Simulation summary

a-SiO<sub>2</sub> with a surface OH coverage of 4.1 per nm², trichloro(cyclopentadienyl)hafnium adsorbed, surface cell area 1.45 nm² | transition-state theory on optB88-vdW//r²SCAN+rVV10 (remark: not checked against measurements; one patch of a glass that a learned potential made; the slab has a lower form) | Arrhenius activation energy of molecular desorption (250 °C): 1.00 eV | log10 of the rate constant of molecular desorption in s⁻¹ (150 °C): 7.1 | log10 of the rate constant of molecular desorption in s⁻¹ (250 °C): 9.4 | log10 of the rate constant of molecular desorption in s⁻¹ (350 °C): 10.9 | log10 of the rate constant of molecular desorption in s⁻¹ (450 °C): 12.0
polar orthorhombic (Pca21) ZrO<sub>2</sub> with La on 12.5% of the cation sites and compensating vacancies on 3.12% of the O sites, (001) film, 0% biaxial strain, Zr<sub>28</sub>La<sub>4</sub>O<sub>62</sub> SQS cell, single domain, axis 1 = long axis, axis 3 ∥ P (fluorite reference) | r2SCAN meta-GGA (remark: not checked against measurements; the polar phase is strongly distorted) | elastic constant C44: 65 GPa | elastic constant C55: 54 GPa | elastic constant C66: 73 GPa
elementary step cyclo[CCHCHCHCHCH]* → cyclo[CCCHCHCHCH]* + H* on the Ir(111) surface | optB88-vdW//rev-vdW-DF2 (remark: the same calculation in rev-vdW-DF2 missed its lab check) | activation barrier from the adsorbed reactant: 0.84 eV
Ru in P6<sub>3</sub>/mmc, free-standing 0.99 nm diameter [0001] nanowire, 24 atoms per period | RPBE on rescaled r²SCAN geometries (remark: functionals differ widely on its moments) | density of states at the Fermi level: 1.79 states/(eV atom)
β-Si3N4 in P63/m, Se on N's site, on the 2c site with 3 Si neighbours at a mean 1.73 Å, with the pure elements as reservoirs | r²SCAN with HSE06 band edges (remark: not converged with the cell's size; not checked against measurements) | formation energy with Fermi level in mid gap: 6.00 eV | most stable charge with Fermi level in mid gap: 1 e
isolated Ir_ad on Mo(110) (biaxial tension, ε = 1.5%) | r²SCAN+rVV10 (remark: not checked against measurements) | hopping diffusion barrier in the easiest direction: 0.776 eV
a C dangling bond (backed by three Si) near the interface of SiO2 on the polar faces of 4H-SiC, 0.8 Å into the 4H-SiC from interface 2, the C face, (000-1), of 4H-SiC against SiO2, total charge -1, reaction: C-H + H in a bond of the channel → bare C + H2 | r2SCAN meta-GGA (remark: one path at one site in one model; only H's modes are counted; the same calculation in HSE06 missed its lab check) | zero-point correction to the forward barrier (with hydrogen): -0.215 eV | zero-point correction to the forward barrier (with deuterium): -0.152 eV | zero-point correction to the reverse barrier (with hydrogen): -0.103 eV | zero-point correction to the reverse barrier (with deuterium): -0.073 eV | zero-point correction to the reaction energy (with hydrogen): -0.112 eV | zero-point correction to the reaction energy (with deuterium): -0.080 eV
Mo<sub>2</sub>NiB<sub>2</sub> in Immm, structure optimized with r2SCAN, axes chosen so that c > b > a | r²SCAN + SOC | ballistic conductance per area (across the (111) plane): 0.420 ×10¹⁵ S/m²
Ti in P6<sub>3</sub>/mmc, interstitial B, lowest-energy site, B coordinated by 6 Ti, relative to α-rhombohedral B | PBEsol on rescaled r²SCAN geometries (remark: the same calculation in r2SCAN missed its lab check on heats of solution) | solution energy (without zero-point energy): -0.19 eV
gas-phase dissociative ionization e⁻ + MoO2(OiPr) → MoO2⁺ + OiPr + 2 e⁻ | B2GP-PLYP-D3(BJ)//ωB97X-D3(BJ) (remark: not checked against measurements; spin-contaminated) | thermochemical threshold energy at 0 K: 13.31 eV
amorphous In-Ga-Zn-O (In:Ga:Zn = 2:1:1), O atom (neighbours Ga at 1.97 Å (which has 5 O), Zn at 1.97 Å (4 O), In at 2.06 Å (4 O), In at 2.51 Å (4 O); 2.74 Å from the defect) at an O vacancy holding one H (charge +1; as H on metal; the missing O was bonded to 3 In and 1 Zn; nearest metals Zn at 1.9 Å, In at 2.1 Å, In at 2.5 Å, In at 2.6 Å and Zn at 3.5 Å) | r²SCAN ΔSCF (remark: not checked against measurements; a learned potential made the glass; without the cell's charged background, about 0.2 eV higher per unit of positive charge) | core-level O 1s binding-energy shift (relative to its element's mean in the defect-free film): 0.29 eV
gas-phase dissociative ionization e⁻ + (SiMe2O)3 → C6H17O3Si3⁺ (SMILES [CH2][Si]1(C)O[Si](C)(C)O[Si](C)(C)O1) (rearranged) + H + 2 e⁻, parent molecule: hexamethylcyclotrisiloxane | PBE0-D3(BJ)//ωB97X-D3(BJ) (remark: not checked against measurements) | thermochemical threshold energy at 0 K: 10.29 eV
ferroelectric Pca2_1 Hf<sub>0.5</sub>Zr<sub>0.5</sub>O<sub>2</sub>(001) film sandwiched between O-terminated IrO<sub>2</sub>(100) electrodes under short-circuit conditions, 8 cation planes thick, ordered alloy, rutile IrO2 strained to fit the film, abrupt single-domain model, polarization counted from cubic fluorite, polarized from bottom to top, with one O moved from the film's outermost layer into the electrode at the top interface, one per 79 Å², neutral cell | r²SCAN+rVV10 (remark: not checked against measurements; an electrode reconstructed; an unfinished lab check has two electrodes in the wrong order; the film became distorted at an interface) | energy to move that O into the electrode: 5.30 eV
Rh + Cd system (two neutral atoms in free space), lowest-lying state found, classical elastic scattering, repulsive part of the interaction, Rh initially at rest, vs. Cd lab kinetic energy | scalar-relativistic r²SCAN (remark: not checked against measurements) | nuclear stopping cross section (at 209 eV): 537 eV Å² | nuclear stopping cross section (at 628 eV): 1030 eV Å² | nuclear stopping cross section (at 2092 eV): 1940 eV Å² | nuclear stopping cross section (at 6277 eV): 3220 eV Å²
hydroxylated monoclinic HfO2(-111), with 2.3 terminal OH and 2.3 bridging OH per nm², surface O atom (bonded to H and Hf, and to Hf of the adsorbate; 0.1 Å above the adsorbate-free surface's top heavy atom) beside the adsorbed product of the step O-HfCl3* + H2O → O-HfCl2(OH)* + HCl (earlier: HfCl4 binds at O-H and loses Cl as HCl), coverage 0.76 per nm² | r²SCAN ΔSCF on r²SCAN+rVV10 geometries (remark: its lab check passed, but had no case like this; the product may have lower forms) | core-level O 1s binding energy (from the vacuum level of the adsorbate-free surface, calibrated to one measured line): 537.22 eV | core-level O 1s binding-energy shift (relative to the substrate's own line): 2.01 eV | initial-state part of the O 1s shift (relative to the substrate's own line): 0.95 eV | final-state (screening) part of the O 1s shift (relative to the substrate's own line): 1.06 eV
a-Al<sub>2</sub>O<sub>3</sub> with a surface OH coverage of 7.2 per nm², reaction [C6H6N]* + GaMe3 → Me* + [C6H6N]GaMe2 (GaMe3 = trimethylgallium) at a full inhibitor layer of aniline (bound by aniline + OH* → C6H6N* + H2O; 4.5 per nm²), surface cell area 1.11 nm² | optB88-vdW//r²SCAN+rVV10 (remark: not checked against measurements; from a constrained structure, not a true saddle; one patch of a glass that a learned potential made; the slab has a lower form) | transition-state energy (relative to the separated reactants): 1.90 eV | activation barrier (from the adsorbed state): 2.41 eV